First-principles data

Within PBEsol, Nb substituting for Ti in Ti2CoPd (P4/mmm) (1 in 16) is found to have a substitution energy of 0.56 eV.
Within r2SCAN+SOC, a phosphorus-on-tellurium substitution (P_Te) (next to 1 Cu and 2 Pd) in CuPdTe4 (P2/m, No. 10) (on 1 of 32 sublattice sites) (remark: doubtful: it includes the strain energy of another functional's geometry) is found to have a substitution energy of 0.60 eV.
Within LDA, a neutral Zn vacancy in SrZn2F6 (P-31m) (27-atom cell, from the pure elements) (remark: doubtful: it includes the strain energy of another functional's geometry) is found to have a formation energy of 8.39 eV.
Ni2Co2Fe (I4mm, No. 107) was studied in PBEsol+DMFT, where its largest lasting moment of a d shell in the paramagnet equals 2.110 μB and its largest instantaneous moment of a d shell equals 2.548 μB.
Within LDA, boron incorporated on the zinc sublattice in ZnN6 (P1) (substitution level 1/4) is found to have a calculated gap between filled and empty levels of 0.800 eV.
La substituting for Y in double perovskite Ba2YSbO6 (Fm-3m) (1 in 4) was studied in DD-PBE0, where its calculated widest gap near the Fermi level equals 6.520 eV and its calculated gap between filled and empty levels equals 6.520 eV.
The (101) face of Co3Si (I4/mcm, No. 140) (6.0 Å thick layer) was studied in PBEsol, where its density of states within about 0.2 eV of the Fermi level equals 1.476 states/eV per atom, its spin polarisation near the Fermi level equals -55.99 % and its largest spin moment on one atom equals 1.361 μB.
Within MS-PBEl, the (110) surface of Sc5Fe (C2/m) (12.2 Å film) is found to have a density of states within about 0.2 eV of the Fermi level of 1.318 states/eV per atom.